HfZrTi2Pd2 (space group I4/mmm), I4/mmm order with 80% unlike pairs | DFT-PBEsol | E_form -0.47 eV per atom
trigonal ordered MgS0.125Se0.875 (space group #156) | mBEEF (remark: doubtful: it includes the strain energy of another functional's geometry) | E_form -1.45 eV per atom
K6Bi2SC4O16 (space group Fd-3) | DFT-HSE06 (remark: doubtful: it includes the strain energy of another functional's geometry) | E_form -1.51 eV per atom
orthorhombic PdIrLa (space group #74) | DFT-PBEsol | E_form -0.70 eV per atom
orthorhombic ordered Ga0.25Sc0.75N (space group #44) | PET-MAD-S 1.6 (machine-learned potential) | E_form -1.65 eV per atom
tetragonal Fe3Ti2Sc (space group #123) | DFT-r2SCAN (remark: doubtful: it includes the strain energy of another functional's geometry) | E_form -0.08 eV per atom
InGa3N3Sb (space group Cm) | OFR2 (remark: doubtful: it includes the strain energy of another functional's geometry) | E_form -0.19 eV per atom
monoclinic Ru2TaHfO8 (space group #12) | DFT-PBEsol (remark: doubtful) | E_form -2.14 eV per atom
monoclinic Ga4As3F3 (space group #8) | DFT-PBEsol | E_form -1.15 eV per atom
trigonal P2Se3 (space group #164) | RPA@r2SCAN | E_form 0.13 eV per atom
cubic Ir4CrV3Mn8 (space group #221) | DFT-PBEsol (remark: doubtful) | E_form -0.14 eV per atom
Fe2Ir4Cu3 (space group C2/m) | DFT-HSE06 (remark: doubtful: it includes the strain energy of another functional's geometry) | E_form 0.02 eV per atom
hexagonal ZrBaAs2 (space group #194) | DFT-HSE06 (remark: doubtful: it includes the strain energy of another functional's geometry) | E_form -1.30 eV per atom
monoclinic ZnPbSeTe (space group #10) | vdW-DF2 | E_form -0.41 eV per atom
rhombohedral In6AuAg2Ni3Pd3 (space group #146) | DFT-PBEsol | E_form -0.24 eV per atom
trigonal ordered Na0.5Li0.5NbSe2 (space group #164) | DFT-PBEsol | E_form -1.10 eV per atom